crystal  space group  functional  result
trigonal Mn2PtNi9  #164  WC  density of states within about 0.4 eV of the Fermi energy 1.238 states/eV per atom; spin polarisation of the electronic states near the Fermi level -26.15 %; maximum local spin moment 3.460 μB
monoclinic Hf4Ta2Nb2SiGe3  #5  DFT (r2SCAN)  density of states within about 0.4 eV of the Fermi energy 0.445 states/eV per atom; frequency of the highest optical mode at Γ in the computed cell 356.4 cm-1; energy of mixing ΔE_mix (reference states: Hf2TaNbGe2 and Hf2TaNbSi2, both in space group Immm) -0.38 meV/atom
tetragonal Pt2AgGa  #123  DFT (r2SCAN)  density of states within about 0.4 eV of the Fermi energy 0.238 states/eV per atom
orthorhombic Sc4Pd3AuAg4  #44  DFT (PBEsol)  density of states within about 0.4 eV of the Fermi energy 0.508 states/eV per atom; modulus of rigidity (Hill average) 42.14 GPa; aggregate Young's modulus Y (VRH) 113.2 GPa; frequency of the highest optical mode at Γ in the computed cell 244.7 cm-1; energy of mixing ΔE_mix (reference states: ScAuAg and ScPdAg, both in space group I4mm) -1.081 meV/atom; Poisson's ratio from the Hill-averaged bulk and shear moduli 0.343